Relaxed structures from a DFT study of the aqueous cleavage of the Zr-O bond of Zr(OH)3-OZr(OH)3 (a cluster model of ZrO2) by HF2⁻ with NH4⁺; 3 further explicit waters, its parts already together

They can include metastable forms and fragments. Learned potentials proposed many of the starting structures.

An intermediate (2 F, 17 H, 1 N, 10 O and 2 Zr atoms, singlet), relaxed in B3LYP-D4 in a continuum of water:
32
pbc="F F F"
O -1.785 1.281 -2.054
Zr 0.178 1.397 -1.486
O -0.115 2.851 -0.077
O 0.837 1.721 -3.377
O 0.319 -0.386 -0.712
Zr 1.441 -1.713 0.305
O 3.186 -0.769 -0.434
O 1.535 -0.115 1.975
O -0.213 -2.495 1.323
F 2.666 -2.684 1.629
F 1.479 -3.176 -1.064
N -3.111 -0.843 -0.983
O -2.183 -0.785 1.66
O 2.415 1.605 -0.967
O -0.591 1.409 2.22
H -2.28 1.933 -2.57
H 0.57 3.5 0.139
H 1.773 1.698 -3.62
H 4.049 -0.865 -0.01
H 1.797 -0.427 2.854
H -1.45 -1.476 1.594
H -0.5 1.968 1.408
H -4.13 -0.79 -1.08
H -2.849 -0.846 0.032
H -2.782 -1.71 -1.419
H -2.775 -1.087 2.364
H -0.127 -3.124 2.053
H -1.263 0.72 2.005
H 2.829 0.685 -0.766
H 2.999 2.053 -1.597
H -2.655 -0.011 -1.454
H 0.735 0.485 2.109

An intermediate (2 F, 17 H, 1 N, 10 O and 2 Zr atoms, singlet), relaxed in B3LYP-D4 in a continuum of water:
32
pbc="F F F"
O -1.97 1.544 0.615
Zr -0.321 1.543 -0.636
O -0.091 3.541 -0.965
O -1.351 1 -2.329
O 0.194 -0.34 -0.255
Zr 0.253 -1.713 1.168
O 3.388 -0.505 -0.761
O 1.034 -0.321 2.53
O -1.845 -0.833 1.747
F -0.155 -2.972 2.743
F -0.917 -2.962 -0.011
N -2.442 -1.5 -1.814
O 2.062 -2.476 0.568
O 1.771 1.445 -1.63
O 0.947 1.941 1.277
H -2.139 2.267 1.235
H 0.612 4.201 -0.97
H -1.872 1.611 -2.87
H 3.899 -0.924 -1.469
H 0.841 -0.334 3.477
H -2.069 -0.793 2.689
H 0.993 1.111 1.865
H -2.587 -2.04 -2.673
H -1.823 -2.034 -1.165
H -2.024 -0.558 -2.049
H 2.617 -3.041 1.125
H -1.962 0.102 1.383
H 2.927 -1.252 -0.29
H 2.303 2.252 -1.7
H 2.382 0.714 -1.322
H -3.351 -1.358 -1.361
H 0.696 2.684 1.846

An intermediate (2 F, 17 H, 1 N, 10 O and 2 Zr atoms, singlet), relaxed in B3LYP-D4 in a continuum of water:
32
pbc="F F F"
O -3.495 -1.216 0.29
Zr -1.983 -0.315 -0.676
O -2.607 -0.611 -2.544
O -0.821 -2.277 -0.917
O -0.749 -0.345 1.106
Zr 1.383 -0.499 1.683
O 1.528 1.18 0.384
O 1.535 -1.888 0.068
O 3.358 -0.361 2.072
F 0.762 0.664 3.234
F 1.137 -2.104 2.899
N -0.534 2.854 1.155
O -0.061 0.538 -1.587
O -2.512 1.639 -0.36
O 1.775 -1.244 -2.543
H -3.592 -1.455 1.222
H -2.267 -0.834 -3.419
H -0.718 -2.598 -1.826
H 2.388 1.553 0.143
H 1.98 -2.726 0.262
H 0.116 -2.211 -0.525
H -1.279 -0.087 1.877
H -0.429 3.855 0.968
H -0.701 2.715 2.156
H 0.336 2.329 0.877
H 0.502 -0.09 -2.104
H 4.036 0.267 1.794
H 2.606 -0.786 -2.738
H 0.57 0.873 -0.875
H -2.758 2.223 -1.093
H -1.341 2.46 0.603
H 1.834 -1.502 -1.584

An intermediate (2 F, 17 H, 1 N, 10 O and 2 Zr atoms, singlet), relaxed in B3LYP-D4 in a continuum of water:
32
pbc="F F F"
O -2.463 -0.334 -2.939
Zr -1.433 0.698 -1.536
O -2.504 2.433 -1.689
O 0.151 1.322 -2.708
O -0.388 -0.841 -0.726
Zr 0.82 -1.542 0.627
O 2.564 -1.292 -0.434
O 0.914 0.215 1.722
O -0.765 -2.05 2.174
F 0.692 -3.545 0.377
F -2.534 -0.369 2.41
N 2.531 1.298 -1.386
O 2.254 -2.311 2.407
O -0.49 1.855 0.26
O -3.025 0.146 0.036
H -3.232 -0.01 -3.427
H -2.776 3.108 -1.055
H 0.05 2.071 -3.313
H 3.42 -1.614 -0.116
H 0.847 0.287 2.683
H -1.523 -1.356 2.304
H -3.819 0.702 0.023
H 2.493 1.947 -0.594
H 2.64 0.313 -1.024
H 1.625 1.36 -1.936
H 2.889 -1.668 2.763
H -1.178 -2.924 2.111
H 2.764 -3.123 2.254
H -1.061 2.441 0.778
H 0.034 1.288 0.912
H 3.325 1.547 -1.982
H -2.821 -0.053 1.021

An intermediate (2 F, 17 H, 1 N, 10 O and 2 Zr atoms, singlet), relaxed in B3LYP-D4 in a continuum of water:
32
pbc="F F F"
O -2.815 0.709 -0.483
Zr -1.061 1.558 -1.062
O -1.553 2.042 -2.955
O -0.507 -0.47 -2.037
O 0.038 0.691 0.588
Zr 1.829 -0.544 0.764
O 2.676 0.177 -0.961
O 0.54 -1.94 -0.176
O 3.169 -1.949 1.235
F -1.277 0.151 2.836
F 2.697 0.921 1.869
N -2.053 -1.602 0.928
O 1.083 2.073 -1.709
O -1.294 3.37 -0.241
O 0.846 -1.122 2.775
H -3.588 0.645 -1.061
H -0.023 -0.608 2.939
H 0.059 -0.441 -2.822
H 3.611 0.428 -1.006
H 0.862 -2.83 -0.379
H -0.086 -1.131 -1.396
H -0.512 0.669 1.415
H -1.867 -1.088 1.819
H -1.135 -1.895 0.523
H -2.489 -0.903 0.288
H 1.773 1.367 -1.478
H 3.203 -2.788 1.711
H -1.368 1.574 -3.781
H 1.193 2.279 -2.65
H -0.674 4.105 -0.143
H -2.667 -2.406 1.077
H 1.391 -1.039 3.571

The products' complex (2 F, 17 H, 1 N, 10 O and 2 Zr atoms, singlet), relaxed in B3LYP-D4 in a continuum of water:
32
pbc="F F F"
O 0.614 1.55 -3.661
Zr 0.043 1.649 -1.737
O -1.969 1.129 -1.951
O 0.202 -0.655 -1.687
O -0.54 1.651 0.482
Zr 1.223 -1.699 2.042
O 0.531 0.248 2.321
O -0.251 -1.917 0.528
O 0.091 -2.748 3.35
F 2.632 -1.392 3.464
F 2.301 -3.255 1.315
N -2.695 -0.645 0.024
O 1.94 1.427 -0.867
O -0.13 3.649 -1.671
O 2.568 -0.654 0.501
H 0.095 1.34 -4.449
H -2.614 1.849 -2.016
H -0.491 -2.828 0.297
H 1.033 0.865 2.873
H 0.062 -1.166 -0.821
H 1.03 -0.991 -2.063
H -1.446 1.852 0.752
H -3.379 -1.337 -0.295
H -2.479 0.042 -0.755
H -0.113 1.086 1.222
H -1.806 -1.13 0.306
H -0.777 -3.133 3.168
H 3.087 -1.221 -0.089
H 2.317 0.183 -0.034
H -0.347 4.186 -0.897
H -3.083 -0.144 0.829
H 2.349 2.214 -0.479

The products' complex (2 F, 17 H, 1 N, 10 O and 2 Zr atoms, singlet), relaxed in B3LYP-D4 in a continuum of water:
32
pbc="F F F"
O -3.745 -0.711 -1.018
Zr -2.203 0.515 -0.62
O -1.391 0.673 -2.537
O -0.899 -1.403 -0.673
O -2.066 0.119 1.435
Zr 2.113 -0.776 1.906
O 1.391 1.161 1.633
O 1.631 -1.175 -0.124
O 4.073 -0.555 1.454
F 2.485 -0.374 3.854
F 2.152 -2.761 2.324
N 1.344 0.404 -2.416
O -0.376 1.788 -0.094
O -3.254 2.227 -0.574
O -0.086 -1.17 2.442
H -4.082 -1.009 -1.874
H -1.637 1.443 -3.07
H 0.082 -1.345 -0.422
H 1.254 1.744 2.393
H 0.037 2.366 -0.75
H -1.263 -2.144 -0.165
H -2.347 0.814 2.048
H 0.296 0.523 -2.529
H 1.531 -0.139 -1.535
H 1.792 1.323 -2.355
H 2.076 -1.942 -0.516
H 4.464 -0.633 0.574
H -0.876 -0.652 2.047
H 0.339 1.543 0.599
H -4.198 2.332 -0.755
H 1.732 -0.099 -3.219
H -0.37 -2.091 2.537

The reactants' complex (2 F, 17 H, 1 N, 10 O and 2 Zr atoms, singlet), relaxed in B3LYP-D4 in a continuum of water:
32
pbc="F F F"
O -1.976 2.048 -0.282
Zr -0.807 0.615 1.027
O -2.46 0.271 2.086
O 0.939 1.555 -0.221
O -0.857 -0.874 -0.271
Zr 0.313 -1.624 -1.682
O -0.464 0.071 -3.016
O 1.017 -3.231 -0.657
O -0.271 -2.735 -3.27
F -0.381 2.465 -2.257
F -2.209 4.096 1.158
N 1.371 -2.732 2.025
O -0.545 2.6 2.206
O 0.645 -0.096 2.263
O 2.041 -0.535 -1.632
H -2.164 2.922 0.204
H -2.898 0.71 2.827
H 1.5 0.844 -0.625
H -0.426 1.052 -2.749
H 1.333 -4.075 -1.01
H -0.998 -2.506 -3.866
H -0.302 0.023 -3.969
H 1.114 -1.715 2.158
H 1.26 -2.99 1.008
H 2.341 -2.886 2.317
H 2.864 -0.936 -1.315
H 0.341 2.994 2.2
H -1.195 3.316 1.851
H 1.032 0.363 3.022
H 0.555 2.024 -1.015
H 0.757 -3.319 2.599
H -1.47 2.285 -1.113
